DFT-r2SCAN run on CaMnZnAs2 [P3m1] finished: magnetic moment per atom = 0.00 μB/atom
DFT-r2SCAN run on ordered Ba₁.₅Sr₀.₅Pt [P3̄m1, #164] finished: magnetic moment per atom = 0.00 μB/atom
r2SCAN+rVV10 run on SnPo [P-3m1] finished: magnetic moment per atom = 0.00 μB/atom
DFT-r2SCAN run on Rb₃Bi₂Cl₉ [P321, #150] finished: magnetic moment per atom = 0.00 μB/atom
DFT-PBEsol run on Y₃Rh₂Ge₃ [Cmcm, #63] finished: magnetic moment per atom = 0.00 μB/atom
DFT-r2SCAN run on Cu₈P₄H [Pm3̄m, #221] finished: magnetic moment per atom = 0.00 μB/atom
rev-vdW-DF2 run on Ca2InSbSe4 [Cmmm] finished: magnetic moment per atom = 0.00 μB/atom
r2SCAN+rVV10 run on HgAlS₂ [Amm2, #38] finished: magnetic moment per atom = 0.00 μB/atom